DFT results

According to DFT-r2SCAN, Ba3SiO [#62] has a density of 4.90 g/cm³, an energy above competing phases of -28 meV/atom and a cohesive energy of 4.13 eV/atom.
At the r²SCAN+rVV10 level, Mo5P3 [#11] (nonmagnetic calculation) shows a density of 8.10 g/cm³, a cohesive energy of 5.56 eV/atom and a states at Fermi level of 0.464 per eV per atom.